DFT results

## ZnCuNiV in No. 99
r2SCAN results
wavelength (dip in reflectance): 400 nm
reflectance (dip in reflectance): 52 %

## HgCuTl2Cl6 in No. 12
HSE06 results
sizes of the largest moments within atomic spheres (Cu): 0.64 μB

## Mn3WSc2 in No. 12
r2SCAN results
bulk modulus: 80 GPa

## ZrCu2RbCsSe4 in No. 3
r2SCAN+SOC results
valence spin splitting: 21 meV
valence spin splitting coefficient α: 0.13 eV Å
conduction spin splitting: 0.00 meV
conduction spin splitting coefficient α: 0.08 eV Å

## Al3Ag2 in No. 166
r2SCAN results
resistivity times mean free path along worst axis: 17.4 ×10⁻¹⁶ Ω m²

## Zn8Cu2Ir in No. 71
r2SCAN results
field gradient Vzz (Cu): -1.57 ×10²¹ V/m²
field gradient's asymmetry (Cu): 0.30
quadrupole coupling size (Cu): 8.35 MHz
highest NQR line (Cu): 4.24 MHz

## Cs5H3I2 in No. 12
r2SCAN+rVV10 results
mean electron effective mass: 0.95 electron masses

## AlCr2V3 in No. 123
r2SCAN results
net magnetic moment: 0.00 μB per atom

## C12H15N3S2 in No. 9
r2SCAN+rVV10 results
mean Bader charge (C): 0.25 e
mean Bader charge (H): 0.02 e
mean Bader charge (N): -1.30 e
mean Bader charge (S): 0.33 e

## Bi5In4 in No. 12
r2SCAN+rVV10 results
permittivity at 633 nm (ε1): -35
permittivity at 633 nm (ε2): 13

## Zn2CoLa3 in No. 62
r2SCAN results
volume: 26.0 Å³ per atom

## Cr8Fe3CuS16 in No. 115
r2SCAN results
magnetisation: 0.26 T
spin polarisation at Fermi level: 100 %

## Mg16AuAl12 in Cm
r2SCAN results
bulk modulus: 56 GPa

## InCu2Ba5 in No. 140
r2SCAN results
permittivity at 633 nm (ε1): -5.1
permittivity at 633 nm (ε2): 11

## C16H11OCl in No. 1
r2SCAN+rVV10 results
mean electron effective mass: 9.30 electron masses

## GaRhHfSc in No. 99
r2SCAN results
field gradient Vzz (Sc): -1.00 ×10²¹ V/m²
field gradient's asymmetry (Sc): 0.00
quadrupole coupling size (Sc): 5.31 MHz
highest NQR line (Sc): 1.14 MHz
field gradient Vzz (Hf): 4.08 ×10²¹ V/m²
field gradient's asymmetry (Hf): 0.00